DFT results

We ran PBEsol on YInSi2O7 (C2) and found that its longitudinal speed of sound in a polycrystal is 7.072 km/s, its transverse speed of sound in a polycrystal is 3.615 km/s and its elastic Debye temperature is 520.0 K.
When Ta2AsP (Imm2) is calculated with PBEsol, the longitudinal speed of sound in a polycrystal is 5.459 km/s, the transverse speed of sound in a polycrystal is 3.088 km/s and the elastic Debye temperature is 403.9 K.
We ran PET-OMat-S (machine-learned potential) on Hf3Rh (Fm-3m) and found that its longitudinal speed of sound in a polycrystal is 3.372 km/s, its transverse speed of sound in a polycrystal is 1.342 km/s and its elastic Debye temperature is 168.8 K.
We ran LDA on YLaKRbO4 (P2/m) and found that its longitudinal speed of sound in a polycrystal is 5.409 km/s, its transverse speed of sound in a polycrystal is 3.034 km/s and its elastic Debye temperature is 392.3 K.
We ran r2SCAN on NbZr3Ta8 (C2/m) and found that its longitudinal speed of sound in a polycrystal is 4.096 km/s, its transverse speed of sound in a polycrystal is 1.939 km/s and its elastic Debye temperature is 242.3 K.
When Pt3Pd3Hf2 (Fmmm) is calculated with PBEsol, the longitudinal speed of sound in a polycrystal is 4.774 km/s, the transverse speed of sound in a polycrystal is 2.593 km/s and the elastic Debye temperature is 344.4 K.
We ran HSE06 on GaCoOsTi (F-43m) and found that its longitudinal speed of sound in a polycrystal is 6.043 km/s, its transverse speed of sound in a polycrystal is 3.458 km/s and its elastic Debye temperature is 484.8 K.
When Mg2AuHf (F-43m) is calculated with SevenNet-l3i5 (machine-learned potential), the longitudinal speed of sound in a polycrystal is 3.435 km/s, the transverse speed of sound in a polycrystal is 1.159 km/s and the elastic Debye temperature is 145.9 K.
We ran SevenNet-0 (machine-learned potential) on ScTiCo4 (F-43m) and found that its longitudinal speed of sound in a polycrystal is 5.567 km/s, its transverse speed of sound in a polycrystal is 2.469 km/s and its elastic Debye temperature is 354.6 K.
We ran PBEsol on Al2CuPtIr2 (C2) and found that its longitudinal speed of sound in a polycrystal is 5.190 km/s, its transverse speed of sound in a polycrystal is 2.764 km/s and its elastic Debye temperature is 384.0 K.
When AgMgZnGaS4 (I-4) is calculated with PBEsol, the longitudinal speed of sound in a polycrystal is 5.062 km/s, the transverse speed of sound in a polycrystal is 2.430 km/s and the elastic Debye temperature is 295.5 K.
When Ni8MoCr (P4/m) is calculated with HSE06, the longitudinal speed of sound in a polycrystal is 6.197 km/s, the transverse speed of sound in a polycrystal is 3.099 km/s and the elastic Debye temperature is 467.6 K.
When Cd4SbAsI2 (I-4) is calculated with PBEsol, the longitudinal speed of sound in a polycrystal is 2.830 km/s, the transverse speed of sound in a polycrystal is 1.320 km/s and the elastic Debye temperature is 135.6 K.
When Ni2Mn3 (Immm) is calculated with PBEsol, the longitudinal speed of sound in a polycrystal is 6.513 km/s, the transverse speed of sound in a polycrystal is 3.247 km/s and the elastic Debye temperature is 496.4 K.
We ran PBEsol on Rb2MnSnS4 (I-42m) and found that its longitudinal speed of sound in a polycrystal is 3.399 km/s, its transverse speed of sound in a polycrystal is 1.919 km/s and its elastic Debye temperature is 215.2 K.
We ran HSE06 on Sn8Au2PdNi (I4/mmm) and found that its longitudinal speed of sound in a polycrystal is 3.160 km/s, its transverse speed of sound in a polycrystal is 0.901 km/s and its elastic Debye temperature is 107.1 K.
When PdZrTe4 (P-3m1) is calculated with PBEsol, the longitudinal speed of sound in a polycrystal is 3.229 km/s, the transverse speed of sound in a polycrystal is 1.858 km/s and the elastic Debye temperature is 205.9 K.
We ran PBEsol on RuV5 (Cmmm) and found that its longitudinal speed of sound in a polycrystal is 6.449 km/s, its transverse speed of sound in a polycrystal is 2.970 km/s and its elastic Debye temperature is 424.8 K.
When PdIn2 (Fm-3m) is calculated with MACE-MPA-0 (machine-learned potential), the longitudinal speed of sound in a polycrystal is 3.439 km/s, the transverse speed of sound in a polycrystal is 1.661 km/s and the elastic Debye temperature is 196.4 K.
When PtPdNa4Se4 (Cm) is calculated with PBEsol, the longitudinal speed of sound in a polycrystal is 3.169 km/s, the transverse speed of sound in a polycrystal is 1.609 km/s and the elastic Debye temperature is 190.9 K.
We ran PET-OMAD-S (machine-learned potential) on pyrite IrO2 and found that its longitudinal speed of sound in a polycrystal is 6.308 km/s, its transverse speed of sound in a polycrystal is 3.428 km/s and its elastic Debye temperature is 536.9 K.
When Zr5HfN2 (C2) is calculated with PBEsol, the longitudinal speed of sound in a polycrystal is 5.482 km/s, the transverse speed of sound in a polycrystal is 2.918 km/s and the elastic Debye temperature is 373.1 K.
When Ta4NbTi (F-43m) is calculated with MACE-MPA-0 (machine-learned potential), the longitudinal speed of sound in a polycrystal is 4.420 km/s, the transverse speed of sound in a polycrystal is 2.060 km/s and the elastic Debye temperature is 257.9 K.
When Ag3InAu4Sr4 (P1) is calculated with r2SCAN, the longitudinal speed of sound in a polycrystal is 3.040 km/s, the transverse speed of sound in a polycrystal is 1.465 km/s and the elastic Debye temperature is 166.7 K.
We ran PBEsol on BiInMg (F-43m) and found that its longitudinal speed of sound in a polycrystal is 2.933 km/s, its transverse speed of sound in a polycrystal is 1.420 km/s and its elastic Debye temperature is 155.3 K.
When half-Heusler RuVSb is calculated with PET-OMat-S (machine-learned potential), the longitudinal speed of sound in a polycrystal is 5.003 km/s, the transverse speed of sound in a polycrystal is 2.149 km/s and the elastic Debye temperature is 273.9 K.
We ran PBEsol on SnCdLi2Te3Se (Cm) and found that its longitudinal speed of sound in a polycrystal is 2.974 km/s, its transverse speed of sound in a polycrystal is 1.471 km/s and its elastic Debye temperature is 158.0 K.
When La2ScSn2 (Immm) is calculated with PBEsol, the longitudinal speed of sound in a polycrystal is 4.190 km/s, the transverse speed of sound in a polycrystal is 2.412 km/s and the elastic Debye temperature is 258.2 K.
When Ir7Fe (Fm-3m) is calculated with SevenNet-0 (machine-learned potential) (remark: not the ground state), the longitudinal speed of sound in a polycrystal is 4.766 km/s, the transverse speed of sound in a polycrystal is 1.976 km/s and the elastic Debye temperature is 274.5 K.
When RbCrSe2 (I-4m2) is calculated with r2SCAN, the longitudinal speed of sound in a polycrystal is 3.403 km/s, the transverse speed of sound in a polycrystal is 1.843 km/s and the elastic Debye temperature is 200.9 K.
We ran PBEsol on PtMo2B2 (Immm) and found that its longitudinal speed of sound in a polycrystal is 6.281 km/s, its transverse speed of sound in a polycrystal is 3.196 km/s and its elastic Debye temperature is 475.2 K.
When Sc5Y3Sr4O16 (Pm) is calculated with PBEsol, the longitudinal speed of sound in a polycrystal is 6.957 km/s, the transverse speed of sound in a polycrystal is 3.905 km/s and the elastic Debye temperature is 549.8 K.